Q: What does r2SCAN meta-GGA give for Sc₂N in R-3m?
A: The G-modulus is 55 GPa and the elastic modulus (E) is 142 GPa.

Q: What does r2SCAN meta-GGA give for Co₇Sc₄Ge₆ in Im-3m?
A: The G-modulus is 102 GPa and the elastic modulus (E) is 246 GPa.